Q: What does HSE06 hybrid DFT give for a substitutional C impurity at the O site in polar orthorhombic ZrO2 (crystallographic site 4a located at 0.13, 0.43, 0.36) (remark: further charges may be stable)?
A: The ZPL position for electron capture by a center of charge +3 is 2.79 eV, the relaxation energy for electron capture in charge state +3 is 1.16 eV, the mean phonon energy of the q → q − 1 electron-capture transition with q = +3 is 69 meV, the lower bound to the Huang-Rhys S factor for electron capture at a centre in charge state +3 is 16.8, the classical NMP barrier (e⁻ capture, initial charge state +3) is 0.58 eV and the emission peak energy for radiative electron capture in charge state +3 is 1.63 eV.

Task: estimate the r2SCAN meta-GGA result for a configurationally random alloy of YxMg1−xB2 (x = 0.25) in P6/mmm.
Answer: average volume per atom 10.3 Å3/atom

Task: estimate the r²SCAN with HSE06 band edges result for Cr on Al's site in alpha-Al2O3 in R-3c (remark: further charges may be stable).
Answer: N_unpaired (q = +2) 1, N_unpaired (q = +1) 2, N_unpaired (q = 0) 3, N_unpaired (q = -1) 4 and N_unpaired (q = -2) 5

Task: estimate the r2SCAN meta-GGA result for Sr2Ta2O7 (110) in Cmcm (terminated by a half layer of O over Ta, 2 O, Ta, 2 O and Sr).
Answer: outward relaxation of surface O atoms relative to the slab center 0.37 angstrom

Q: What does r²SCAN with HSE06 band edges give for H in an interstitial position in Zn3InGaO6 in R3m (growth conditions most conducive to defect formation)?
A: The defect formation energy of the +1 charge state for E_F at the valence band edge is -1.21 eV and the defect formation energy of the 0 charge state for E_F at the valence band edge is 1.55 eV.

Q: What does r²SCAN with HSE06 band edges give for a missing Hg atom in Ag4HgGe2S7 in Cc (growth conditions most conducive to defect formation)?
A: The defect formation energy at mid-gap is 0.81 eV.

Task: estimate the r²SCAN with HSE06 band edges result for Gd on Zn's site in K3Zn2F7 in I4/mmm (remark: further charges may be stable).
Answer: unpaired electron count excluding 4f shells at charge +1 0.00 and unpaired electron count excluding 4f shells at charge 0 1

Task: estimate the r2SCAN meta-GGA result for a neutral missing In atom in epsilon-Au3In (μ_In at the In-rich limit) (remark: ends as Au on In's site beside a vacancy of Au).
Answer: ΔE_f 1.04 eV

Task: estimate the r2SCAN meta-GGA result for a neutral missing N atom in Ti3O3N2 in Cmcm (μ_N at the N-rich limit).
Answer: ΔE_f 2.40 eV

Q: What does r²SCAN+rVV10 with HSE06 band edges give for a missing Li atom in CsLiHgTe2 in I-4m2 (growth conditions most conducive to defect formation) (remark: further charges may be stable)?
A: The defect formation energy at mid-gap is 0.21 eV.

Task: estimate the r2SCAN meta-GGA result for the (100) surface of PdAl in P213 (ending in PdAl over PdAl).
Answer: azimuthally averaged tensile surface stress 1.0 N/m

Q: What does r²SCAN+U give for K2Co(HPO3)2·2H2O (100) in C2/m (terminated by H over K)?
A: The outward relaxation of surface H atoms relative to the slab center is 0.03 angstrom.